With v2-sregTM, we obtain for CuAl<sub>3</sub>As<sub>2</sub>Se<sub>2</sub> (space group P-4m2, tetragonal) a theoretical minimum vertical band gap of 1.212 eV.
With HSE06, we obtain for orthorhombic In$_2$GaAlZn$_4$Ba$_2$ (space group Amm2) an electronic density of states near the Fermi level (within about 0.2 eV) of 0.352 states/eV per atom.
With PBEsol, we obtain for BaAgIBr<sub>2</sub> (space group C2/m, monoclinic) a bulk modulus of 24 GPa.
Calculations on Ca<sub>2</sub>AgAuCu<sub>2</sub>Si<sub>4</sub> (space group C222, orthorhombic) with HSE06 yield a bulk modulus of 91 GPa.